According to r2SCAN meta-GGA, N_O in amorphous In-Ga oxide (In:Ga = 3:1) (charge +1, as N bonded to an O, with O bonded to Ga at 1.89 Å, and N bonded to Ga at 1.92 Å, Ga at 2.00 Å, In at 2.29 Å) (remark: a learned potential made the glass) has an interatomic distance of the O–N bond of 1.524 angstrom, a highest harmonic vibrational frequency of the defect atoms (host fixed) of 785 1/cm, an atoms-in-molecules (AIM) charge on that oxygen atom of -0.90 e and an atoms-in-molecules (AIM) charge on that nitrogen atom of -0.91 e. At the DD-PBE0 on HSE06 geometries level, the gallium-vacancy pair (GaZn–VZn) in wurtzite zinc(II) oxide (P6$_{3}$mc, #186) (+1 charge state, spin-1, near-Cs symmetry) shows a total net spin on gallium atoms of 0.00 electrons, a total net spin on oxygen atoms of 1.96 electrons and a total net spin on zinc atoms of 0.04 electrons. At the optB88-vdW//rev-vdW-DF2 level, the surface reaction CH$_{2}$CO_ads → CH$_{2}$_ads + CO_ads over W(110) (remark: not checked against measurements) shows an energy change of the surface reaction, each species adsorbed on its own of -0.04 eV. According to HSE06-D3(BJ)//r2SCAN+rVV10, the reaction SiH4(g) + H* → SiH3* + H2(g) (exchange with a surface group; the molecule's H atom bonds to the surface group's H atom, and the rest of the molecule stays on the surface) at a surface Al atom on H-covered (0001) surface of AlN (three out of four top-layer atoms carry H, 1.00 nm² simulation cell) (remark: not checked against measurements) has an adsorption energy before reaction, E(adsorbed) − E(separated) of -1.00 eV, a reaction energy ΔE, separated reactants → separated products of -0.56 eV, an E(adsorbed products) − E(separated reactants), before desorption of -1.00 eV and an E$_{des}$ of the gaseous product of 0.44 eV. At the TASK level, Al on Ga's site near the interface of amorphous HfO2 on amorphous InGa3Zn2O8 (3.0 Å into the amorphous InGa3Zn2O8 from interface 1) (remark: one site in one model; shallow levels aren't counted) shows a stable charge q between the valence and conduction band edges of a-InGa$_{3}$Zn$_{2}$O$_{8}$ of 0.00 e. According to DFT (PBEsol), wurtzite Al0.67Sc0.33N with La on 8.33% of the cation sites ((0001) film at -1% biaxial strain, one quasi-random Al28Sc16La4N48 cell) (remark: not checked against measurements) has a lattice constant a of 3.300 angstrom and a c lattice parameter of 5.136 angstrom. At the rev-vdW-DF2 level, the splitting of adsorbed HCN into adsorbed CN and one hydrogen adatom on the silicon-terminated (10$\bar{1}$1) plane of hexagonal MoSi$_{2}$ (remark: not checked against measurements; the surface itself rearranges) shows an energy change of the surface reaction, each species adsorbed on its own of 0.34 eV. At the r2SCAN with semicore states level, an O atom (bonded to 1 Ga and 2 Zn at 1.82 to 1.90 Å) in amorphous Ga-Zn oxide (Ga:Zn = 1:2) (defect-free, quenched sample 2) (remark: such values missed their lab check; a learned potential made the glass) shows a ¹⁷O quadrupole coupling constant (C_Q) of 5.09 MHz. According to ωB97M-V/SMD//B3LYP-D4, the first transition state in the aqueous cleavage of the Si-O bond of Si(OH)3-OSiH3 (a cluster model of SiO2) by H2O2 (keeping its O-O bond) (3 further explicit waters, etchant at 1 mol/L, associative path; at this point: Si-O forms and H transfer) has a Wiberg bond index (WBI) for the Si-O bond to the departing group of 0.60, a q$_{IAO}$(central Si) of 1.88 e, an IAO-derived partial atomic charge on the O being displaced of -1.04 e and a Si-O Wiberg bond order (forming bond) of 0.37. According to r2SCAN+rVV10, the reaction Si2H6(g) → Si2H5* + H* (dissociative adsorption) at the two atoms of one dimer (bare Si and bare Si) on clean Si(001)-(2×1) with one subsurface C atom just below the reaction site (2.36 nm² surface cell) (remark: this method missed its lab check on barriers) has a ΔE‡ (from the adsorbed state) of 0.18 eV, a transition-state energy relative to the separated reactants of -0.41 eV, a reverse activation barrier E$_{a}$(rev) of 2.10 eV and an effective energy barrier (largest climb from any state to any later state on the path) of 0.18 eV. At the r2SCAN+rVV10 level, trimethylaluminium adsorbed on a full inhibitor layer of acetic acid (bound by AcOH + OH* → C2H3O2* + H2O; 5.4 per nm²) on amorphous Al$_{2}$O$_{3}$ with 7.2 OH/nm² (1.11 nm² supercell) (remark: one patch of a glass that a learned potential made; the reference layer relaxed to a lower form; the slab has a lower form) shows a shortest aluminum–oxygen distance, from the molecule to an inhibitor of 1.93 angstrom, a height of the precursor Al atom above the topmost heavy atom of the undisturbed layer of 1.3 angstrom and a Bader charge of the adsorbate of 0.02 e. At the r2SCAN+rVV10 level, the reaction MoO2Cl2 → MoOCl2* + O* at a full inhibitor layer of butylphosphonic acid (bound by BuPO3H2 → PC4H10O3* + ½ H2; 5.9 per nm²) on pristine Mo(110) (1.54 nm² supercell) (remark: not checked against measurements; a structure isn't fully relaxed; from a constrained structure, not a true saddle; its electronic state is in doubt; the inhibitors move aside, over an unknown barrier) shows a transition-state energy relative to the separated reactants of 4.39 eV and an increase in TS energy caused by the inhibitor, relative to the uninhibited surface, each at its best site of 9.55 eV.